BaGa₁₂O₁₉ [P6₃mc] | r2SCAN | mass density: 6.31 g/cm3 | ΔE vs. competing phases: 0 meV/atom | cohesive energy per atom: 4.99 eV atom⁻¹
B1 CrN | r2SCAN | mass density: 6.17 g/cm3 | ΔE vs. competing phases: -315 meV/atom | cohesive energy per atom: 5.00 eV atom⁻¹ [observed: density 6.12 g/cm³ (fcc), cohesive energy 5.15 eV per atom (rock-salt)]
SrCo2O4 [Pmmn], no spin | r2SCAN+U | mass density: 5.57 g/cm3
IrO(NO₃)₂ [P2₁/m] | r2SCAN+rVV10 | mass density: 4.28 g/cm3 | ΔE vs. competing phases: 104 meV/atom | cohesive energy per atom: 4.05 eV atom⁻¹ | density of states at the Fermi level: 0.18 per eV per atom
MgGe₂Se₅ [I4̄2d] | r2SCAN+rVV10 | mass density: 4.34 g/cm3 | ΔE vs. competing phases: 33 meV/atom | cohesive energy per atom: 3.50 eV atom⁻¹
In₆B [Cm] | r2SCAN | mass density: 6.47 g/cm3 | cohesive energy per atom: 2.87 eV atom⁻¹ | density of states at the Fermi level: 0.25 per eV per atom
Li₂TcI₆ [P3̄1m] | r2SCAN | mass density: 4.99 g/cm3 | ΔE vs. competing phases: 100 meV/atom | cohesive energy per atom: 2.55 eV atom⁻¹
CoCu₂GeAs₃ [P2₁/c] | r2SCAN+rVV10 | mass density: 7.39 g/cm3 | ΔE vs. competing phases: 90 meV/atom | cohesive energy per atom: 3.87 eV atom⁻¹ | density of states at the Fermi level: 0.25 per eV per atom
Ca₂Fe₂TaN₅ [Pbam] | r2SCAN | mass density: 6.09 g/cm3 | ΔE vs. competing phases: 110 meV/atom | cohesive energy per atom: 5.38 eV atom⁻¹
K₂TlGaO₄ [I4̄] | r2SCAN | mass density: 5.13 g/cm3 | ΔE vs. competing phases: 50 meV/atom | cohesive energy per atom: 3.79 eV atom⁻¹
Bi₂RuO₇ [P1̄] | r2SCAN+rVV10 | mass density: 7.80 g/cm3 | ΔE vs. competing phases: 24 meV/atom | cohesive energy per atom: 4.26 eV atom⁻¹
Ni3RuSb3 [P21] | r2SCAN+rVV10 | mass density: 9.42 g/cm3 | ΔE vs. competing phases: 54 meV/atom | cohesive energy per atom: 4.44 eV atom⁻¹ | density of states at the Fermi level: 0.49 per eV per atom
Cr2GaGe [Cmcm] | r2SCAN | mass density: 6.69 g/cm3 | ΔE vs. competing phases: 68 meV/atom | cohesive energy per atom: 3.43 eV atom⁻¹ | density of states at the Fermi level: 0.28 per eV per atom
Ta₄NiH₅ [Pbcm] | r2SCAN | mass density: 13.85 g/cm3 | ΔE vs. competing phases: 80 meV/atom | cohesive energy per atom: 4.95 eV atom⁻¹ | density of states at the Fermi level: 0.41 per eV per atom
SrB2O3(OH)2 [P21/c] | r2SCAN+rVV10 | mass density: 3.64 g/cm3 | ΔE vs. competing phases: 32 meV/atom | cohesive energy per atom: 5.74 eV atom⁻¹
Ti₃RuGa₂Ge₃ [P6₃/mcm] | r2SCAN | mass density: 7.13 g/cm3 | ΔE vs. competing phases: 311 meV/atom | cohesive energy per atom: 4.47 eV atom⁻¹ | density of states at the Fermi level: 0.71 per eV per atom
HfZr2N4 [P63/mmc] | r2SCAN | mass density: 7.63 g/cm3 | ΔE vs. competing phases: 55 meV/atom | cohesive energy per atom: 7.05 eV atom⁻¹
Y₃MgSn₂ [P4₂/mmc] | r2SCAN | mass density: 5.28 g/cm3 | ΔE vs. competing phases: 39 meV/atom | cohesive energy per atom: 4.14 eV atom⁻¹ | density of states at the Fermi level: 0.63 per eV per atom
Bi2CuInO6 [P2/c] | r2SCAN+rVV10 | mass density: 8.39 g/cm3 | ΔE vs. competing phases: 77 meV/atom | cohesive energy per atom: 4.16 eV atom⁻¹
CaBiGaB₂O₇ [Cmm2] | r2SCAN | mass density: 5.70 g/cm3 | ΔE vs. competing phases: 2 meV/atom | cohesive energy per atom: 5.71 eV atom⁻¹
BaCu₃PSe₅ [P1] | r2SCAN | mass density: 5.24 g/cm3 | ΔE vs. competing phases: 58 meV/atom | cohesive energy per atom: 3.62 eV atom⁻¹ | density of states at the Fermi level: 0.25 per eV per atom
NaNbO₃ [Cmcm] | r2SCAN | mass density: 4.63 g/cm3 | ΔE vs. competing phases: 74 meV/atom | cohesive energy per atom: 5.87 eV atom⁻¹ [observed: NaNbO3 (orthorhombic, Pbcm): density 4.55 g/cm³]
MnTi₂Ta₁₇Nb₄S₁₆ [Pm] | LDA | mass density: 9.95 g/cm3 | ΔE vs. competing phases: 105 meV/atom | density of states at the Fermi level: 0.14 per eV per atom
Nb₂V₅Cu₃ [Pmm2] | r2SCAN | mass density: 7.55 g/cm3 | ΔE vs. competing phases: 36 meV/atom | cohesive energy per atom: 4.79 eV atom⁻¹ | density of states at the Fermi level: 1.05 per eV per atom
Nb₂CS [Pmmn], no spin | r2SCAN | mass density: 6.71 g/cm3 | cohesive energy per atom: 6.71 eV atom⁻¹ | density of states at the Fermi level: 0.354 per eV per atom
Ca₅CAs₂ [C2/m] | r2SCAN | mass density: 2.91 g/cm3 | ΔE vs. competing phases: 95 meV/atom | cohesive energy per atom: 3.81 eV atom⁻¹ | density of states at the Fermi level: 0.12 per eV per atom
Co₂Pd₂GaAs [Amm2] | r2SCAN | mass density: 9.50 g/cm3 | ΔE vs. competing phases: 180 meV/atom | cohesive energy per atom: 4.11 eV atom⁻¹ | density of states at the Fermi level: 0.36 per eV per atom
CuGaMoO₅ [P1̄] | r2SCAN | mass density: 5.70 g/cm3 | ΔE vs. competing phases: 42 meV/atom | cohesive energy per atom: 5.07 eV atom⁻¹
Ga₅RuO₄ [P2/m] | r2SCAN | mass density: 6.40 g/cm3 | ΔE vs. competing phases: 193 meV/atom | cohesive energy per atom: 4.52 eV atom⁻¹ | density of states at the Fermi level: 0.06 per eV per atom
W₃Co₂Al [P4/mmm] | r2SCAN | mass density: 13.76 g/cm3 | cohesive energy per atom: 6.19 eV atom⁻¹ | density of states at the Fermi level: 0.259 per eV per atom
SrMg₄O₅ [P2₁/m] | r2SCAN | mass density: 3.80 g/cm3 | ΔE vs. competing phases: 109 meV/atom | cohesive energy per atom: 5.15 eV atom⁻¹
Y6Co13Cu5 [R-3m] | PBEsol | mass density: 7.95 g/cm3 | ΔE vs. competing phases: 9 meV/atom | density of states at the Fermi level: 0.98 per eV per atom